Calculated properties

Crystal  Symmetry  System  Theory  Remark  Result
isolated neutral Be–Ga diatomic system  -  minimum-energy electronic state among those found  scalar-relativistic r²SCAN  -  energy separation of the two lowest-lying electronic configurations found at an internuclear distance of 0.6 Å 0.60 eV; energy separation of the two lowest-lying electronic configurations found at an internuclear distance of 0.7 Å 0.09 eV; energy separation of the two lowest-lying electronic configurations found at an internuclear distance of 0.8 Å 0.32 eV; energy separation of the two lowest-lying electronic configurations found at an internuclear distance of 0.9 Å 0.47 eV; energy separation of the two lowest-lying electronic configurations found at an internuclear distance of 1 Å 0.65 eV; energy separation of the two lowest-lying electronic configurations found at an internuclear distance of 1.1 Å 0.87 eV
wurtzite Al0.67Sc0.33N with In on 16.7% of the cation sites  -  stress-free, one quasi-random Al24Sc16In8N48 cell  r²SCAN+rVV10  -  √(C33^D/ρ) 7.76 km s⁻¹
NiSi  Pnma  Al migration by the vacancy mechanism, on Si's site, paired with a vacancy of Si, axes b < a < c, rich limits set by the pure elements or spontaneous vacancies, ignoring other compounds  PBEsol on r²SCAN geometries  the same calculation in r2SCAN missed its lab check; an upper bound; diffusion in real samples may be far faster  Ni-rich activation energy for diffusion via equilibrium vacancies 2.39 eV; Si-rich activation energy for diffusion via equilibrium vacancies 3.57 eV
protonolysis reaction WOCl₄(g) + H₂O₂(g) → WO(OOH)Cl₃(g) + HCl(g)  -  -  CCSD(T)//ωB97X-D3(BJ)  the same calculation in ωB97M-V missed its lab check on transition metals' reaction enthalpies  enthalpy of reaction at 298 K -20.2 kJ mol⁻¹
monoclinic HfO₂  P2₁/c  Ag_{Hf} defect, charge -3, atom: Hf with 7 O at 1.93 to 2.33 Å, 3.9 Å from the defect  DFT-r2SCAN  -  Hf Bader charge q (ground state) 2.60 e; Hf Bader charge variation ΔQ with respect to the perfect lattice -0.05 e
surface reaction Ir(CH₂CHCH₂)(CO)₃* → Ir(CH₂CHCH)(CO)₃* + H* on the Si-terminated IrSi(011) surface (axes b < a < c)  -  -  harmonic transition-state theory on optB88-vdW//rev-vdW-DF2  the same calculation in rev-vdW-DF2 missed its lab check on barriers  log10 of the forward rate constant in s⁻¹ at 200 °C -2.6; log10 of the forward rate constant in s⁻¹ at 300 °C 0.3; log10 of the forward rate constant in s⁻¹ at 400 °C 2.3; base-10 logarithm of the per-site reverse rate constant in s⁻¹ at 300 °C and unit coverages 2.0; log10 of the reaction probability per incident gas molecule at 300 °C 0.0
gas-phase dissociative electron attachment e⁻ + Ta(iPr)Cl4 → Ta(iPr)Cl3 + Cl⁻  -  -  ωB97M-V//ωB97X-D3(BJ)  not checked against measurements  0 K thermochemical limit for the reaction 0.18 eV
F_i in a melt-quenched a-InGaZnO₄ model, dT/dt = -270 K/ps during the quench  -  fluoride site in the -1 state, F–cation distances 2.06 Å (Ga) and 2.21 Å (In), EF at the CB edge, ref. ½F₂  DD-PBE0  a learned potential made the glass; not checked against measurements; one site in one model; includes a lasting rearrangement of the glass  E_form, charge state -1 -3.40 eV